Calculated properties

## Cu2H2OS [Pm], (001) in-plane biaxial strain of +1.6%, no out-of-plane cell relaxation
DFT (PBE) results
energy relative to the unstrained cell: 1.755 meV/atom
mean in-plane stress, positive in tension: 1.746 GPa

## In6AlAs5Sb2 [Cm], uniaxial [010] strain of +0.5%
DFT (PBEsol) results
energy relative to the unstrained cell: 0.153 meV/atom
uniaxial stress, positive in tension: 0.345 GPa